At the r²SCAN+rVV10 level, tetragonal InGaSb2(001) [zincblende (100)] on top of rhombohedral Ca2AsI(10-14) shows a work of separation of 0.924 J/m2, a shortest interfacial contact distance of 2.72 Å and an interface dipole (ID) of 1.19 eV.

According to r²SCAN+rVV10 with HSE06 band edges, cubic CeO2(110) grown on palmierite-type Sr3V2O8(01-12) has a valence band offset ΔE_v (positive if lower in Sr3V2O8) of 0.738 eV and a conduction band offset ΔE_c (positive if lower in Sr3V2O8) of -1.02 eV.

At the r²SCAN+rVV10 level, tetragonal W5Si3(100) on top of AlB2-type YSi2(11-20) shows a work of separation of 2.24 J/m2, a shortest interfacial contact distance of 2.44 Å and a Φ(W5Si3) − Φ(YSi2) of 0.655 eV.

According to DFT (r2SCAN), Ti3Nb on amorphous HfO2 (remark: a learned potential made the glass; this method failed a lab check: effective work function on HfO₂) has an effective work function of 3.62 eV.

At the DFT (r2SCAN) level, CuNbTe2 in P21/m, No. 11 shows a magnetic moment of 0.0 μ_B/atom.

At the DFT (r2SCAN) level, HfTi2N2 in Immm shows a theoretical band gap of 0.0 eV.

According to r²SCAN+rVV10, fcc Pb(100) on top of tetragonal Si3Ge(112) [diamond structure (110)], lattice match 2 (remark: this method failed a lab check: work of separation) has a work of separation of 1.40 J/m2.

At the DFT (r2SCAN) level, the (1 1 2) surface plane of Co6AlSi in P4/mmm, No. 123 shows a γ_surf of 2.1 J/m2.

At the r²SCAN+rVV10 with HSE06 band edges level, Mg(OH)2/SnSb2Te4 bilayer (remark: this method failed a lab check: barrier for holes) shows a valence band offset ΔE_v (positive if lower in Mg(OH)2) of 0.738 eV.

According to r²SCAN+rVV10, fcc Ag(100) on top of trirutile MgSb2O6(100) (remark: this method failed a lab check: work of separation) has a work of separation of 1.14 J/m2.

At the r²SCAN+rVV10 level, trigonal Ni2In3(01-11) on top of cubic TiN(100) shows a work of separation of 1.66 J/m2, a shortest interfacial contact distance of 1.93 Å and a Φ(Ni2In3) − Φ(TiN) of 1.44 eV.

According to r²SCAN+rVV10, half-Heusler YPtSb(110) on top of half-Heusler ThNiSn(110) has a work of separation of 3.13 J/m2, a shortest interfacial contact distance of 2.83 Å and an interface dipole (ID) of 0.415 eV.

According to r²SCAN+rVV10, antifluorite Mg2Si(111) on top of tetragonal BaO2(001) has a work of separation of 1.33 J/m2, a shortest interfacial contact distance of 1.76 Å and an interface dipole (ID) of 1.04 eV.

According to r²SCAN+rVV10 with HSE06 band edges, rock-salt MgO(100) grown on orthorhombic BiInO3(110) has a valence band offset ΔE_v (positive if lower in BiInO3) of 0.126 eV and a conduction band offset ΔE_c (positive if lower in BiInO3) of 2.98 eV.

At the r²SCAN+rVV10 level, fcc Pb(100) on top of cubic RbCaF3(100) shows a shortest interfacial contact distance of 2.90 Å and an interface dipole (ID) of 0.762 eV.

At the r²SCAN+rVV10 with HSE06 band edges level, Au(111) on Sr-ended SrSnO3(010) (orthorhombic perovskite structure) shows a Schottky barrier Φ_n of 1.68 eV.

According to r²SCAN+rVV10 with HSE06 band edges, CsCl-type TlCl(100) grown on hexagonal ZnO(11-20) has a valence band offset ΔE_v (positive if lower in ZnO) of 1.20 eV and a conduction band offset ΔE_c (positive if lower in ZnO) of 0.948 eV.

According to r²SCAN+rVV10, Cmcm YGe(001) on Pmc21 InGaN2(010) [wurtzite (10-10)] has a shortest interfacial contact distance of 2.23 Å and an interface dipole (ID) of -0.690 eV.

According to HSE06 + spin-orbit coupling, the interface of In0.8125Al0.1875As0.625Sb0.375 with GaSb (substrate: GaSb(001)) has a conduction band offset ΔE_c (positive if lower in In0.8125Al0.1875As0.625Sb0.375) of 0.491 eV, a valence band offset ΔE_v (positive if lower in GaSb) of -0.300 eV, a theoretical band gap E_g of In0.8125Al0.1875As0.625Sb0.375 of 0.398 eV and a theoretical band gap E_g of GaSb of 0.589 eV.

According to r²SCAN+rVV10, cubic SiGe(110) on top of orthorhombic Rb2ZnCl4(001) has a work of separation of 0.291 J/m2, a shortest interfacial contact distance of 2.35 Å and an interface dipole (ID) of 1.70 eV.

At the r²SCAN+rVV10 with HSE06 band edges level, Mg(0001) deposited on BaF2(111) shows a Schottky barrier Φ_n of 2.14 eV.

According to r²SCAN+rVV10, cubic CdTe(110) on top of GaSe(0001) [P63/mmc] has a work of separation of 0.171 J/m2, a shortest interfacial contact distance of 3.76 Å and an interface dipole (ID) of 0.0531 eV.

At the r²SCAN+rVV10 with HSE06 band edges level, orthorhombic FeP2(010) grown on palmierite-type Sr3V2O8(0001) shows a valence band offset ΔE_v (positive if lower in Sr3V2O8) of -0.326 eV and a conduction band offset ΔE_c (positive if lower in Sr3V2O8) of -3.94 eV.

At the r²SCAN with hybrid band edges level, a film of amorphous Si0.6Zr0.4O2 on GaN (remark: a learned potential made the glass) shows a valence band offset ΔE_v (positive if lower in Si0.6Zr0.4O2) of 1.65 eV.

At the r²SCAN+rVV10 level, L21 Co2FeAl(110) on top of orthorhombic RuB2(110), lattice match 3 shows a work of separation of 4.34 J/m2, a shortest interfacial contact distance of 1.99 Å and a Φ(Co2FeAl) − Φ(RuB2) of -0.494 eV.

According to r²SCAN+rVV10, PtTeS/WSeS bilayer has an E_b of 16.4 meV/Å^2, an interlayer distance of 3.32 Å and an interfacial dipole shift of 0.133 eV.

At the r²SCAN+rVV10 level, Fm-3m Au(100) on Pbcn AlTaO4(010) shows a shortest interfacial contact distance of 2.43 Å and an interface dipole (ID) of 0.336 eV.

At the r²SCAN+rVV10 level, tetragonal TiAl(101) on top of tetragonal InBi(001) shows a work of separation of 1.26 J/m2, a shortest interfacial contact distance of 2.74 Å and a Φ(TiAl) − Φ(InBi) of -0.0498 eV.

According to r²SCAN+rVV10, perovskite LaLuO3(100) on top of tetragonal Sr2TiO4(001) has a work of separation of 0.942 J/m2, a shortest interfacial contact distance of 2.21 Å and an interface dipole (ID) of 1.48 eV.

At the r²SCAN+rVV10 with HSE06 band edges level, PbFI on SnS2 (remark: this method failed a lab check: barrier for holes) shows a valence band offset ΔE_v (positive if lower in PbFI) of -0.480 eV.

According to r²SCAN+rVV10, cubic LaRh2(111) on top of trigonal PtSe2(0001) has a work of separation of 1.59 J/m2, a shortest interfacial contact distance of 2.29 Å and a Φ(LaRh2) − Φ(PtSe2) of -1.97 eV.

According to r²SCAN with HSE06 band edges, the amorphous Al2O3–CoRe interface (remark: a learned potential made the glass; doubtful) has a Schottky barrier Φ_p of 3.94 eV.